Computed values

compound & system & functional & remark & quadrupole coupling C_Q of ¹⁷O [MHz] \\
\hline
InGaZnO₄ in a low-density amorphous state at 5.53 g/cm³ & O atom (bonded to 1 In and 2 Ga at 1.80 to 2.17 Å), defect-free, melt-quenched sample 5 & LAK on r2SCAN geometries & such values missed their lab check; a learned potential made the glass & 4.73 \\